First-principles data

Measurements on unstrained Cu2Te (phase not stated) find an optical gap of 1.04 eV (approximate value, optical). We ran DFT-LDA on copper(I) telluride in Cmcm (under biaxial strain of -1% in the (010) plane) and found that its computed VBM–CBM gap is 0.00 eV.

We ran hybrid DFT (HSE06) on Fe2CoAl2Ga2 in Fmmm (-4.5% biaxial strain in the (001) plane) and found that its computed VBM–CBM gap is 0.00 eV.